First-principles data

Ba2B2O5 in P21/c was studied in DFT (r2SCAN), where its average electron effective mass equals 0.56 m₀. monoclinic C9H13NO4 in #4 was studied in r2SCAN+rVV10, where its average electron effective mass equals 6.80 m₀. Within DFT (r2SCAN), monoclinic TbP5O14 in #14 is found to have an average electron effective mass of 0.55 m₀. Within r2SCAN+U, triclinic Mn5Fe(PO4)6 in #1 is found to have an average electron effective mass of 1.20 m₀. Within r2SCAN+rVV10, monoclinic Cs2SrSn2Se4 in #12 is found to have an average electron effective mass of 0.37 m₀. CaCdMnF6 in P42nm was studied in r2SCAN+U, where its average electron effective mass equals 0.56 m₀. Within r2SCAN+rVV10, monoclinic C12H10CrO6 in #4 is found to have an average electron effective mass of 16.00 m₀. Within r2SCAN+rVV10, triclinic ZnGa2Te2S2 in #1 is found to have an average electron effective mass of 0.24 m₀.